DFT results

## Cs4In2SeCl9 [I4/mmm], middle pair
SCAN0 results
computed widest gap near the Fermi level: 2.095 eV
computed gap between filled and empty levels: 2.032 eV
net spin moment of the cell: 2 μB
largest spin moment on one atom: 0.544 μB

## ZnRh2Hf [Fm-3m], neutral interstitial hydrogen, 32-atom cell, μ_i = μ_i(pure element)
r2SCAN results
formation energy: 0.63 eV

## tetragonal NbKO3, substitutional cobalt impurity at the niobium site, 16.7% Co doping
PBEsol results
lattice constant a: 3.972 Å
lattice constant c: 3.929 Å
mean distance from the doped site to its 6 nearest neighbours: 1.884 Å
change in volume per atom: -3.144 %

## CrRu5Al4 [P4/mmm], (110) surface, 8.4 Å film
PBEsol results
work function: 4.85 eV